Task: estimate the r2SCAN+D4 result for ordered In2S0.5Se2.5 (space group C2/m).
Answer: density of states N(E) averaged over approximately E_F ± 0.2 eV 0.068 states/eV per atom